First-principles data

| Formula | Symmetry | Theory | Result |
|---|---|---|---|
| Ir6MoV | P-6m2 | MACE-MPA-0 (machine-learned potential) | polycrystalline shear modulus in the Voigt-Reuss-Hill approximation 202.8 GPa; Young's modulus (Voigt–Reuss–Hill average) 514.1 GPa; elastic constant C11 698.2 GPa; elastic constant C12 228.5 GPa; elastic constant C13 218.6 GPa; elastic constant C33 598.4 GPa |
| ZnCd4S5 | I-4 | DFT-PBEsol | polycrystalline shear modulus in the Voigt-Reuss-Hill approximation 20.05 GPa; Young's modulus (Voigt–Reuss–Hill average) 54.49 GPa; elastic constant C11 85.71 GPa; elastic constant C12 50.05 GPa |